Computed values

According to RPBE//rev-vdW-DF2, the Langmuir–Hinshelwood step cyclo[C(CHCH)CHCHCHCH](a) + O(a) → cyclo[C(CHC)CHCHCHCH](a) + OH(a) over Mo(110) has an activation energy Ea (reference: reactants adsorbed separately) of 1.32 eV.

At the r2SCAN+rVV10 level, atomic H adsorbed on Co(0001), with a full layer of H in fcc hollows (1.19 adsorbates per nm²) shows a min. d(H–Co), adsorbate H to surface Co of 1.72 Å.

According to ωB97M-V/SMD//B3LYP-D4, the aqueous reaction SiH3F + H2O2 → H2O + SiH2F(OH) (undissociated molecules at 1 mol/L in pure water, no explicit solvent) (remark: checked against only a few measurements) has a free energy of reaction ΔGr (T = 25 °C) of -443.2 kJ/mol and an electronic reaction energy of -460.8 kJ/mol.

According to r2SCAN+rVV10, a surface Ni atom (bonded to 6 Al and 4 Ni, and to C of the adsorbate; level with the adsorbate-free surface's top heavy atom) beside reacted CF3 (split into CF2 (on Ni) and F (on Al)) on bare NiAl (110) substrate (adsorbate coverage of 1.08 per nm²) (remark: other products may be lower) has a min. Ni-Al bond distance of 2.47 Å, a longest Ni–Al bond length of 2.56 Å, a smallest bonded Ni–Ni distance of 2.85 Å, a longest Ni–Ni bond of 2.98 Å and a length of the Ni-C bond to the adsorbed species of 1.80 Å.

At the r2SCAN on HSE06 geometries level, a vacancy of Ti in tetragonal SrTiO3 [I4/mcm] (charge -1, spin 1/2, about C1 symmetry, nucleus: O with 1 O at 1.32 Å, 1 Ti at 2.39 Å and 4 Sr at 2.74 to 2.84 Å, 1.32 Å from the atom with the most spin) (remark: this charge is never the stable one; the state is in doubt; some of the distortion may be the host's own; in a test radical the isotropic part was over 25% off the all-electron value) shows a ¹⁷O isotropic hyperfine coupling constant of -61.1 MHz and an electron–nuclear dipolar coupling constant T for ¹⁷O (A∥ = A_iso + 2T) of -74.4 MHz.

According to transition-state theory on rev-vdW-DF2//r2SCAN+rVV10, (2,4-dimethylpentadienyl)(ethylcyclopentadienyl)ruthenium adsorbed on a full inhibitor layer of pyridine (bound by pyridine → pyridine*; 2.5 per nm²), less one molecule per cell, on clean (0001) surface of ruthenium (A = 1.57 nm² per cell) (remark: not checked against measurements; with estimated vibrations) has an Arrhenius activation energy of molecular desorption at 250 °C of 1.14 eV, a log10 of the rate constant for non-dissociative desorption in s⁻¹ at 150 °C of 4.4, a log10 of the rate constant for non-dissociative desorption in s⁻¹ at 250 °C of 7.0 and a log10 of the rate constant for non-dissociative desorption in s⁻¹ at 350 °C of 8.8.

According to hybrid DFT (HSE06), interstitial hydrogen in amorphous indium zinc oxide (In:Zn = 1:3) (remark: a learned potential made the glass; not checked against measurements; the RPA puts such levels lower in energy; some of its traps are shallow in r2SCAN, and may ionise in a larger cell) has a standard deviation over samples of the +1/-1 transition level, between each charge's most stable site of 0.22 eV.

At the r2SCAN+rVV10 level, SiH(NMe2)3 adsorbed on Si(100)-(2×1), with one OH and one H on each dimer, and every OH on the same side of the row (adsorbed without dissociation, 0.85/nm²) shows a Q_Bader(adsorbate), net of 0.09 e and a vacuum level shift upon adsorption of -0.58 eV.

At the r2SCAN+rVV10 level, polar orthorhombic (Pca21) ZrO2 with Y on 6.25% of the cation sites and Ta on 6.25% of the cation sites ((001) film at -2% biaxial strain, one quasi-random Zr28Y2Ta2O64 cell, uniform polarization reversal with the polar and spacer layers swapping roles) (remark: this method missed its lab check; real films switch at far lower fields) shows an intrinsic coercive field for forward switching, from the steepest slope of the energy path of 10.1 MV/cm and an intrinsic switching field from the maximum slope of the energy path, backward of 10.8 MV/cm.

At the DD-PBE0 level, an O vacancy in amorphous InGaZnO4 (cooled at 270 K/ps) (168-atom sample no. 1, Fermi level at the conduction band minimum, against ½O2) (remark: a learned potential made the glass; not checked against measurements; corrected for the glass's own relaxation) shows a site-minimum formation energy, charge +2 of 3.09 eV.

According to RPBE on r2SCAN geometries, vacancy-mediated migration of Cu in TaC [Fm-3m, no. 225] (on the C sublattice, in a pair with one C vacancy) (remark: the same calculation in r2SCAN missed its lab check) has an Ea for diffusion at constant cv of 2.57 eV.

At the DFT (r2SCAN) level, P(Si)–F(O) in α-quartz SiO2 (charge 0, C1 symmetry, local vibrational mode: the 3rd highest of 3, mostly of atoms other than the defect's P and F, in a phonon gap) (remark: its lab check passed, but had no case like this) shows a vibrational frequency in the harmonic approximation of 917 cm⁻¹.

According to scalar-relativistic Hartree-Fock, an isolated pair of neutral Ga and As atoms (lowest electronic state found, head-on collision, by centre-of-mass energy) (remark: not checked against measurements) has a closest-approach distance at 1 eV of 1.958 Å, a closest-approach distance at 3 eV of 1.799 Å, a closest-approach distance at 10 eV of 1.549 Å, a closest-approach distance at 30 eV of 1.285 Å, a closest-approach distance at 100 eV of 1.011 Å and a closest-approach distance at 300 eV of 0.801 Å.

At the r2SCAN+rVV10 level, a surface Rh atom (bonded to 9 Rh, and to Cl of the adsorbate; level with the adsorbate-free surface's top heavy atom; one of 2 alike) beside reacted AlCl3 (split into AlCl2 (on Rh) and Cl (on Rh)) on pristine rhodium (111) substrate (adsorbate coverage of 1.01 per nm²) (remark: other products may be lower) shows a smallest bonded Rh–Rh distance of 2.62 Å, a longest Rh–Rh bond of 2.76 Å and a length of the Rh-Cl bond to the adsorbed species of 2.42 Å.

At the r2SCAN+rVV10 level, the reaction HF(g) → HF(surface, split or whole) on hydroxylated monoclinic HfO2(-111) with 2.3 terminal and 2.3 bridging OH per nm², after adsorption of 3.1 HF per nm² (surface area of 1.31 nm² per cell) (remark: not checked against measurements) shows a cumulative average reaction energy up to this coverage, starting from zero of -1.88 eV and an average ΔE of reaction over the coverage range from 1.5 per nm² to the present coverage of -1.83 eV.

According to a collision-limit estimate on ωB97M(2)//PBE0-D3(BJ), the gas-phase reaction GeMe3(NH2) → GeMe2(NH2) + Me (remark: not checked against measurements) has a log10 of an upper bound on the high-pressure rate constant in s⁻¹ at 200 °C of -18.5, a log10 of an upper bound on the high-pressure rate constant in s⁻¹ at 300 °C of -12.1 and a log10 of an upper bound on the high-pressure rate constant in s⁻¹ at 400 °C of -7.6.